Simulation summary

PBE+D3(BJ) predicts that a 2D slab of InGaSSe has a lattice constant a of 3.817 Å, a mean distance to the nearest neighbour of 2.508 Å and a height between the outermost atoms of 5.022 Å.
PBE+D3(BJ) gives a 2D slab of SnSSe (bilayer, parallel stacking, S over Se) a lattice constant a of 3.735 Å, a mean distance to the nearest neighbour of 2.637 Å, a height between the outermost atoms of 9.815 Å and a spacing of the two layers' centres of 6.730 Å.
rVV10 gives a 2D slab of GeBi$_2$SeTe$_3$ (2L, θ = 180°, Se atop Bi) a lattice constant a of 4.326 Å, a mean distance to the nearest neighbour of 3.018 Å, a height between the outermost atoms of 25.58 Å and a spacing of the two layers' centres of 14.21 Å.
DFT-PBE gives ordered Hf$_{0.5}$Ti$_{0.5}$N [P-3m1, trigonal] a lattice constant a of 3.077 Å, a lattice constant c of 5.414 Å, a density of 9.517 g/cm³, a mean distance to the nearest neighbour of 2.216 Å and a mean distance from Ti to its 6 nearest neighbours of 2.199 Å.